HISS predicts that In on Hf's site near the interface of amorphous HfO2 on amorphous In3GaZn2O8 (1.2 Å into the amorphous HfO2 from interface 2, at a site bonded to 6 O) (remark: one site in one model; a metastable level in HSE06; involves a charge at which the stack's own anions bond to each other; the same calculation in HSE06 missed its lab check) has a (+1/0) charge transition level above the VBM of amorphous In₃GaZn₂O₈ of 2.08 eV.